DFT results

Ca3SiO5 [P63mc]
functional: r2SCAN
electron effective mass m_n* (density of states): 0.50 m_0
effective density of states in the conduction band at 300 K: 8.9e+18 cm^-3
spacing of the two lowest CBs: 1.35 eV
valence-band hole effective mass: 1.8 m_0
hole DOS effective mass: 9.1 m_0
effective density of states in the valence band at 300 K: 6.8e+20 cm^-3